compound & space group & case & theory & remark & result \\
\hline
CH$_3$OH* dissociation to CH$_2$OH* + H* on (CH$_3$)$_3$CN/Mo(110) with 2.9 (CH$_3$)$_3$CN species/nm² & - & supercell area of 1.75 nm² & rev-vdW-DF2 & this method missed its lab check on clean surfaces' barriers; the clean surface's cell may differ in width & transition-state energy relative to that on the clean surface, both referenced to the gas phase 0.48 eV \\
amorphous In-Ga-Zn oxide (In:Ga:Zn = 5:1:6) & - & O atom (neighbours Zn at 1.90 Å (which has 3 O), Zn at 1.95 Å (4 O), Zn at 1.98 Å (4 O), Zn at 2.09 Å (4 O); 2.61 Å from the defect) at an O vacancy (charge +2; the missing O was bonded to 2 In and 2 Zn; nearest metals Zn at 2.1 Å, In at 2.2 Å, In at 2.6 Å, Zn at 2.8 Å and Zn at 3.1 Å) & HSE06 on r2SCAN geometries & such values missed their lab check; a learned potential made the glass & ¹⁷O NMR quadrupolar coupling parameter C_Q -2.27 MHz; electric field gradient asymmetry parameter 0.05 \\
SiO$_2$ layer on the (110) surface of silicon & - & Si dangling bond (backed by two O and one Si) with B in place of the Si (charge 0; 1.0 Å into the amorphous SiO2 from the interface; nearest its centre are B at 0.0 Å, O at 1.4 Å and O at 1.4 Å) in a stack & PBEsol on HSE06 geometries & atoms' shifts narrowly missed their lab check; one small model of the interface & defect-induced initial-state O 1s binding-energy shift for one atom 4.0 Å from the defect center (higher-valued of 2 site types at that distance) 0.15 eV; O 1s ΔBE due to the defect (initial state, single atom, r = 4.1 Å from the defect centre) -0.01 eV \\
amorphous ternary oxide containing indium and zinc in a mole ratio of 1 to 5 & - & Zn atom (bonded to 4 O; 2.35 Å from the defect) at interstitial H (charge +1; as a hydroxyl; nearest metals Zn at 2.4 Å, Zn at 2.4 Å, Zn at 2.5 Å, In at 2.7 Å and Zn at 2.7 Å) & r2SCAN & such values missed their lab check; a learned potential made the glass & C_Q (e²qQ/h) of ⁶⁷Zn 12.7 MHz; electric field gradient asymmetry parameter 0.85 \\
bulk GaAs (F-43m) in which 3.12% of the arsenic sites are occupied by chlorine (impurity density 6.9×10²⁰ cm⁻³) & - & periodic array of neutral dopants, at the undoped r2SCAN lattice, site symmetry mm2 & r2SCAN & not checked against measurements & mean radius R$_1$ of the first coordination shell of Cl 2.692 Å; minimum nearest-neighbor bond length d$_{min}$ of Cl 2.414 Å; maximum nearest-neighbour distance of Cl 2.971 Å; magnitude of the Cl off-centring from the lattice site 0.98 Å; ⟨d$_{NN}$⟩ of the replaced atom in the pure host 2.454 Å; computed change in E$_g$ due only to the lattice strain from the dopants -0.015 eV \\
the reaction Al(C2H5)3Cl* → Al(C2H5)3* + Cl* on Al-terminated NiAl(100) & - & - & rev-vdW-DF2 & - & length of the breaking Al-Cl bond in the transition state 3.10 Å; imaginary frequency of the transition state (magnitude, rigid slab) 56 1/cm; transition-state net Bader charge of the adsorbate -1.06 e; ZPE correction to the forward barrier -0.06 eV \\
Ga vacancy near the interface between HfO$_2$ and GaN(0001) & - & GaN (000-1) N-face against HfO$_2$, interface 2, 4.2 Å into GaN, site bonded to 4 N & HSE06 & one site in one model; a metastable level; the defect moves or rebonds away from this site; this method missed its lab check & (+1/0) charge transition level above the a-HfO$_2$ VBM 1.64 eV; trap level (+1/0) below E$_C$ of a-HfO$_2$ 3.92 eV \\
zinc-blende ZnS & F-43m & Cr on Zn's site, net spin 3 μB at charge +1 and 4 μB at charge 0 & HISS & such values missed their lab check & Franck–Condon energy E$_{FC}$ in final charge state +1, from the ground-state geometry of initial charge state 0 0.52 eV; mean number of phonons emitted (Huang–Rhys factor) on relaxing in charge state +1 from the charge 0 geometry 20; ħΩ (charge +1, +1/0 configuration coordinate) 25 meV; Franck–Condon energy E$_{FC}$ in final charge state 0, from the ground-state geometry of initial charge state +1 0.54 eV; mean number of phonons emitted (Huang–Rhys factor) on relaxing in charge state 0 from the charge +1 geometry 21; ħΩ (charge 0, +1/0 configuration coordinate) 25 meV \\